iron thiogallate (FeGa2S4) (P-3m1, No. 164) / hybrid DFT (HSE06) / calculated min. direct gap: 2.643 eV
RbAsCl3F (P1, No. 1), -4.5% biaxial strain in the (001) plane / hybrid DFT (HSE06) / calculated min. direct gap: 4.882 eV
Ge3S5Se (Cm, No. 8), +2% biaxial strain in the (001) plane / hybrid DFT (HSE06) / calculated min. direct gap: 1.011 eV
CsAgZnTe2 (I-4m2, No. 119) / mBEEF / calculated min. direct gap: 0.981 eV
Mg2CdZn2S5 (I-4m2) / hybrid DFT (HSE06) / calculated min. direct gap: 3.249 eV
Sr4AsSbBr2 (P2/m, No. 10) / hybrid DFT (HSE06) / calculated min. direct gap: 1.665 eV / directionally averaged hole effective mass (harmonic mean): 0.571 m_e
TlCu3O2 (P-3m1, No. 164) / PBE0-1/3 / calculated min. direct gap: 3.150 eV
SrMg2PAs (P3m1, No. 156) / TASK / calculated min. direct gap: 3.275 eV
TlPS2Se2 (C2) / vdW-DF-C09 / calculated min. direct gap: 0.848 eV
Rb4AuBr2Cl (P2/m, No. 10) / RS-DDH / calculated min. direct gap: 5.384 eV
Zn8S3Se5 (R3m, No. 160) / HSEsol / calculated min. direct gap: 2.448 eV
ZnS (P3m1), +2% biaxial strain in the (11-20) plane, other dimensions held / PBEsol+D3 / calculated min. direct gap: 1.992 eV [observed: unstrained ZnS (cubic, F-43m): band gap 3.67 eV (298 K)]
aluminium thiophosphate (AlPS4) (I-4, No. 82), -3% biaxial strain in the (001) plane, other dimensions held / hybrid DFT (HSE06) / calculated min. direct gap: 3.797 eV
AuAgCl6 (P312, No. 149), +1.12% shear strain between [0001] and [1-100] / SCAN+rVV10 / calculated min. direct gap: 0.407 eV
CaCdNH (P63mc, No. 186) / B3PW91 / calculated min. direct gap: 2.715 eV
HfPbGe2O8 (C2/m, No. 12), on the lattice of HfSnGe2O8 / DFT-PBEsol / calculated min. direct gap: 1.370 eV